X1-LSO, neutral Si monovacancy (V_{Si}), Si-rich conditions
functional: r2SCAN
defect formation energy: 12.88 eV

BiSb7Te12 (No. 12), neutral Sb monovacancy (V_{Sb}), Wyckoff 4i, x = 0.39, y = 0, z = 0.19, antimony-rich growth
functional: r2SCAN+rVV10
defect formation energy: 0.56 eV

Co2Zr6Sc (No. 71), neutral Co monovacancy (V_{Co}), under Co-rich conditions, 4j site with fractional coordinates 0.5, 0, 0.12
functional: r2SCAN
defect formation energy: 0.85 eV

Ir3Fe (No. 221), neutral Ir monovacancy (V_{Ir}), Ir-rich conditions
functional: r2SCAN
defect formation energy: 1.81 eV

Au2PtSc8 (No. 12), neutral Pt monovacancy (V_{Pt}), Pt-rich conditions
functional: r2SCAN
defect formation energy: 4.06 eV

Mg3CuO4 (No. 65), neutral Cu monovacancy (V_{Cu}), Cu-rich conditions
functional: r2SCAN
defect formation energy: 0.96 eV

V2MnTeO7 (No. 2), neutral Te monovacancy (v_{Te}), Te-rich conditions
functional: r2SCAN+U
defect formation energy: 1.84 eV

stibnite antimony trisulfide (No. 62), neutral Sb monovacancy (V_{Sb}), Wyckoff position 4c at (0.03, 0.25, 0.17), Sb-rich limit
functional: r2SCAN+rVV10
defect formation energy: 2.38 eV

Ba5Nb4O15 (P-3m1), neutral Ba vacancy, site 2d at 1/3 2/3 0.57, Ba-rich
functional: r2SCAN
defect formation energy: 9.50 eV

La3Mn2Sb3O14 (R-3m), neutral Sb vacancy, Sb-rich
functional: r2SCAN+U
defect formation energy: 6.92 eV

güggenite (MgCu2O3), neutral O monovacancy (V_{O}), 4e site (0.25, 0.1, 0.89), under O-rich conditions
functional: r2SCAN
defect formation energy: 3.11 eV

Gd3ONSe2 (No. 12), neutral O monovacancy (V_{O}), O-rich conditions
functional: r2SCAN
defect formation energy: 6.53 eV

alpha-magnesium nitride, neutral Mg monovacancy (V_{Mg}), Mg-rich conditions
functional: r2SCAN
defect formation energy: 5.44 eV

Fe3Al2Si3 (P-1), neutral Si vacancy, site 2i at 0.28 0.04 0.53, Si-rich
functional: r2SCAN
defect formation energy: 1.65 eV

Sn2Ir (No. 225), neutral Sn monovacancy (V_{Sn}), Sn-rich conditions
functional: r2SCAN
defect formation energy: 1.87 eV

Al12W (No. 204), neutral Al monovacancy (V_{Al}), Al-rich conditions
functional: r2SCAN
defect formation energy: 1.80 eV

Ba2MgSi2O7 (P-421m), neutral O vacancy, site 4e at 0.36 0.86 0.75, O-rich
functional: r2SCAN
defect formation energy: 5.98 eV

tetragonal SrSnO3 (I4/mcm), neutral O vacancy, site 8h at 0.2 0.7 0, O-rich
functional: r2SCAN
remark: Another defect let the crystal relax to a form that is 4 meV per atom lower, so the crystal is unstable at 0 K, and these numbers are for the undistorted form
defect formation energy: 4.61 eV

RuPS (No. 14), neutral S monovacancy (V_{S}), S-rich conditions
functional: r2SCAN
defect formation energy: 3.92 eV

Co7W (No. 187), neutral W monovacancy (V_{W}), W-rich conditions
functional: r2SCAN
defect formation energy: 0.88 eV

Co2ZrSi2 (No. 139), neutral Si monovacancy (V_{Si}), Si-rich conditions
functional: r2SCAN
defect formation energy: 3.82 eV

In2Zr (No. 141), neutral Zr monovacancy (V_{Zr}), Zr-rich conditions
functional: r2SCAN
defect formation energy: 1.51 eV

Ni(VO)2(PO4)2·4H2O (No. 87), neutral P monovacancy (v_{P}), P-rich conditions
functional: r2SCAN+U
defect formation energy: 8.41 eV

black dioptase (CuSiO3) (R-3), neutral O vacancy, site 18f at 0.02 0.72 0.43, O-rich
functional: r2SCAN
defect formation energy: 4.55 eV